{"formula": "near-interfacial Ge DB with three back bonds to Si in a stack of SiO2 on strain-relaxed (001) Si0.75Ge0.25", "case": "0.5 Å into the Si0.75Ge0.25 from interface 2, total charge 0, reaction: Ge• + H2 → Ge-H + H", "xc": "HSE", "remark": "one path at one site in one model; this method missed its lab check", "ΔE(∞), reactants and products each at infinite separation [eV]": 1.25}
{"formula": "Si3Ge (P-4m2) doped with carbon to 1.9×10²⁰ cm⁻³ (1.56% of the germanium sites)", "case": "ordered alloy, periodic dopants in charge state q = 0, undoped lattice parameters from r2SCAN", "xc": "r²SCAN", "remark": "not checked against measurements", "mean stress-free linear lattice strain [%]": -0.177, "c-axis strain εc for an unconstrained cell [%]": -0.184, "lattice strain ε⊥c for an unconstrained cell [%]": -0.173, "dopant-induced linear strain normalized to dopant density [Å^3]": -9.38, "calculated ΔEg from dopant-induced strain only [eV]": -0.011}
{"formula": "O vacancy adjacent to the Si(001)/SiO2 interface in model 3", "case": "0.9 Å into the Si from interface 1, total charge 0, reaction: among the atoms of Si-Si + NH3, a step that breaks N-H and forms Si-H", "xc": "RPBE + transition-state theory with a kT/h prefactor", "remark": "one path at one site in one model; a more direct path may be much lower; not checked against measurements", "log₁₀ of the forward reaction rate (s⁻¹) including zero-point energy at 125 °C": 7.0, "log₁₀ of the forward reaction rate (s⁻¹) including zero-point energy at 400 °C": 9.7, "log10 of the ZPE-corrected reverse rate constant in s⁻¹ at 125 °C": 4.7, "log10 of the ZPE-corrected reverse rate constant in s⁻¹ at 400 °C": 8.3}
{"formula": "hexagonal Ge", "sg": "P63/mmc, No. 194", "case": "O on Ge's site at the I3 (T2) stacking fault on (0001), defect charge of 0", "xc": "r²SCAN (VASP)", "relaxation volume Ω_rel in the bulk-like region distant from the fault [Å^3]": -12.6}
{"formula": "amorphous In-Ga mixed oxide with a molar In-to-Ga ratio of 1:1", "case": "Ga atom (bonded to 4 O; 3.73 Å from the defect) at an O vacancy holding one H (charge -1; as H on metal; the missing O was bonded to 1 In and 2 Ga; nearest metals Ga at 1.6 Å, Ga at 1.6 Å, In at 2.3 Å, In at 3.4 Å and Ga at 3.6 Å)", "xc": "r²SCAN", "remark": "not checked against measurements; a learned potential made the glass; metals trap two of the electrons, and in HSE06 such forms are almost never as stable as charge +1; without the cell's charged background, about 0.2 eV higher per unit of positive charge; with the core hole its sign may differ", "initial-state gallium 1s core-electron binding energy minus its mean value in the film without defects [eV]": -0.02, "defect-induced initial-state shift in the Ga 1s binding energy of the same atom [eV]": -0.19}
{"formula": "bare Si(100) p(2×2) surface with tilted dimers", "case": "Cl atom (bonded to Si of the surface) of the adsorbed product of the step SiCl3* → SiCl2* + Cl* (earlier: Si2Cl6 dissociates at its bond to SiCl3; SiCl3 = trichlorosilyl), at a coverage of 0.85/nm²", "xc": "r²SCAN+rVV10", "remark": "the product may have lower forms", "interatomic distance of the Cl-Si bond (adsorbate to substrate) [Å]": 2.08, "height h above the top non-H atom of the adsorbate-free slab [Å]": 1.6}
{"formula": "hydroxylated rutile SnO2(110) with 4.7 terminal and 4.7 bridging OH groups per nm²", "case": "reaction O-H* + SnMe(NMe2)3 → O-Sn(NMe2)3* + CH4 (first ligand exchange), 1.29 nm² simulation cell", "xc": "r²SCAN+rVV10", "remark": "this method missed its lab check on barriers; a barrierless path may exist; a lower path may exist; other bonds change too; sensitive to the slab's thickness", "energy barrier of the reverse surface reaction, from adsorbed products [eV]": 2.53}
{"formula": "Hf0.5Zr0.5O2:Ba (Pca2₁, 6.25% cation-site substitution, 3.12% of O sites vacant for charge balance)", "case": "Hf15Zr15Ba2O62 SQS supercell, one configuration, matched to the polar phase's (001) plane at +2% biaxial strain, own lowest-energy orientation", "xc": "r²SCAN+rVV10", "remark": "not checked against measurements", "calculated VBM–CBM gap (counting any defect levels) [eV]": 4.2}
{"formula": "rutile TiO2 with 4 Ti replaced by V, plus 1 Ti vacancy, per 12 formula units", "case": "lowest in energy of the arrangements tried, relaxed to σij = 0, P1 space group, indexed on the ideal rutile cell with a ≤ b", "xc": "PBEsol on r²SCAN+rVV10 geometries", "remark": "not checked against measurements", "mean Born effective charge Z*aa of Ti [e]": 5.88, "mean Born effective charge Z*bb of Ti [e]": 5.94, "average Born effective charge of Ti along the c axis [e]": 7.52, "mean Born effective charge Z*aa of V [e]": 6.09, "mean Born effective charge Z*bb of V [e]": 5.86, "average Born effective charge of V along the c axis [e]": 5.94}
{"formula": "trigonal tungsten carbide W2C", "sg": "P-31m, No. 162", "case": "vacancy-assisted Hf migration, replacing tungsten, with a tungsten-site vacancy as its partner", "xc": "RPBE on r²SCAN geometries", "remark": "the same calculation in r2SCAN missed its lab check", "Q at fixed vacancy concentration [eV]": 2.95}
{"formula": "amorphous In-Ga mixed oxide with a molar In-to-Ga ratio of 1:2", "case": "O atom (bonded to 2 In and 1 Ga; 2.55 Å from the defect) at interstitial H (charge -1; as H on metal; nearest metals Ga at 1.6 Å, In at 2.5 Å, Ga at 2.7 Å, Ga at 2.8 Å and In at 3.5 Å)", "xc": "LAK on r²SCAN geometries", "remark": "such values missed their lab check; a learned potential made the glass; usually not the lowest form at this charge; includes a lasting rearrangement of the glass", "C_Q(¹⁷O) [MHz]": 3.77}
{"formula": "CoSi2", "sg": "Fm-3m", "case": "P trapped at a vacancy of Co, P next to 8 Si, including the vacancy's formation, P taken from P2 gas, removed Co referred to the pure element", "xc": "r²SCAN+rVV10 on rescaled r²SCAN geometries", "remark": "not checked against measurements", "solution energy without ZPE correction [eV]": 0.28, "ΔE_sol (with r2SCAN ZPE correction) [eV]": 0.31}
{"formula": "AlCl2F* → AlCl2* + F* on the Al-terminated NiAl(100) surface", "xc": "rev-vdW-DF2", "length of the breaking Al-F bond in the transition state [Å]": 3.11, "magnitude of the TS imaginary frequency with the slab atoms held fixed [cm⁻¹]": 51, "Bader charge on the adsorbate in the transition state (net) [e]": -1.64, "ΔE_ZPE‡ for the forward reaction [eV]": -0.02}
{"formula": "Ga_Hf point defect close to the interface of amorphous HfO2 on amorphous InGa3Zn2O8", "case": "6.1 Å deep in the a-HfO2 layer measured from interface 1, bonded to 7 O", "xc": "HSE", "remark": "one site in one model; includes a wider rearrangement of the stack; involves a charge at which the stack's own anions bond to each other; this method missed its lab check; includes rebonding", "vertical CTL (+2 → +1) referenced to the VBM of a-InGa3Zn2O8 [eV]": 3.14, "relaxation energy after the vertical transition from charge +2 to +1 [eV]": 1.69, "total mass-weighted displacement, +2/+1 [amu^½ Å]": 7.2}
{"formula": "theta-Al2O3", "case": "interstitial He diffusion, path: the lowest for long-range travel along one line, charge 0", "xc": "r²SCAN", "remark": "it may have changed its form; not checked against measurements", "migration energy at -2% biaxial strain in the (001) plane [eV]": 0.975}
{"formula": "gallium nitride GaN", "case": "W(Ga) center, charge +1, spin 1, about C3v symmetry, nucleus: N with 4 Ga at 1.94 to 1.95 Å, 4.99 Å from the atom with the most spin, mean of 3 alike", "xc": "HSE", "¹⁴N isotropic hyperfine coupling constant [MHz]": 0.94, "dipolar hyperfine coupling T of ¹⁴N (A∥ = A_iso + 2T) [MHz]": 0.12, "¹⁴N NQCC [MHz]": 0.15, "EFG asymmetry parameter η": 0.16, "local spin population from Voronoi analysis [electrons]": 0.004, "spin-up minus spin-down s occupation in the atom's PAW sphere [electrons]": 0.001}
{"formula": "beta-Ga2O3", "sg": "C2/m, No. 12", "case": "(Al(Ga) + Ti(Ga)) complex, charge 0, spin 1/2, on the Ga site with 6 O at a mean 2.00 Å and the Ga site with 6 O at a mean 2.00 Å, about C1 symmetry, nucleus: Ga with 4 O at 1.83 to 1.86 Å, 3.46 Å from the atom with the most spin", "xc": "DD-PBE0 on HSE06 geometries", "remark": "rough, as it's sensitive to the k-mesh; the isotropic part lacks core polarization", "⁶⁹Ga isotropic hyperfine coupling [MHz]": 7.60, "dipolar hyperfine coupling T(⁶⁹Ga) (A∥ = A_iso + 2T) [MHz]": 0.57}
{"formula": "excess B atom in non-crystalline Ti47N33O20", "case": "initially placed in the largest voids and relaxed, averaged over sites", "xc": "RPBE on r²SCAN geometries", "remark": "not checked against measurements; a learned potential made the glass", "solution energy referenced to bulk B [eV]": 0.86}
{"formula": "transition state for the insertion reaction SiF4 + SiF2 → SiF3SiF3 in the gas phase", "case": "on the singlet potential energy surface", "xc": "ωB97X-D3(BJ)", "bond-breaking Si···F distance [Å]": 1.79, "Mayer bond order of the scissile silicon–fluorine bond": 0.65, "Si–Si distance of the bond being formed [Å]": 2.40, "MBO(Si–Si) for the bond being formed": 0.74, "d(Si–F) of the forming bond [Å]": 1.91, "Mayer bond order of the forming Si-F bond": 0.49}
{"formula": "reaction Si2H6* → 2 SiH3* on Rh(111) precovered with 1.3 hfac per nm²", "case": "1.57 nm² cell, hfac: hexafluoroacetylacetonate", "xc": "r²SCAN+rVV10//rev-vdW-DF2", "remark": "not checked against measurements; it may split as it lands; the slab's lower magnetic state isn't used", "reaction energy with each species adsorbed separately [eV]": -5.39}
{"formula": "amorphous In-Zn mixed oxide with a molar In-to-Zn ratio of 1:1", "case": "O atom (neighbours In at 2.12 Å (which has 5 O), In at 2.14 Å (5 O), Zn at 2.15 Å (4 O), In at 2.19 Å (5 O); 2.6 Å from the defect) at an O vacancy with one H 3.6 Å away (charge -1; as H on metal; the missing O was bonded to 1 In and 3 Zn; the metals nearest to the vacant site are In at 2.0 Å, Zn at 2.1 Å, In at 2.4 Å, In at 2.6 Å and Zn at 3.1 Å)", "xc": "r²SCAN", "remark": "not checked against measurements; a learned potential made the glass; it may ionize in a larger cell; metals trap two of the electrons, and in HSE06 such forms are almost never as stable as charge +1; without the cell's charged background, about 0.2 eV higher per unit of positive charge; with the core hole its sign may differ", "initial-state oxygen 1s core-electron binding energy minus its mean value in the film without defects [eV]": 0.57, "defect-induced initial-state shift in the O 1s binding energy of the same atom [eV]": 0.63}
{"formula": "reaction Al(N(CH3)2)(Cp)* → Al(N(CH3)2)* + (Cp)* on Al-terminated Ni2Al3(10-11)", "xc": "rev-vdW-DF2", "remark": "this method puts whole depositions too far uphill", "reaction energy with each species adsorbed separately [eV]": -0.28}
{"formula": "product complex of the gas-phase ligand exchange SiH3N(CH3)2 + Ga(CH3)3 → SiH2(CH3)(N(CH3)2) + GaH(CH3)2", "case": "S = 0", "xc": "ωB97X-D3(BJ)", "distance between the Ga and H atoms that become bonded in the reaction [Å]": 1.60, "Mayer bond order of the Ga–H bond formed in the reaction": 0.93}
{"formula": "isolated Ni adatom on Au(111) under 3% biaxial compressive strain", "xc": "GGA-PBEsol", "remark": "not checked against measurements; the adatom is metastable, as it's lower once it enters or rearranges the surface", "minimum activation energy for surface diffusion by hopping [eV]": 0.100}